Simulation summary

r²SCAN gives LaMg₁₁Al (space group No. 12) an electron count per formula unit in the interstitial region of 4.39.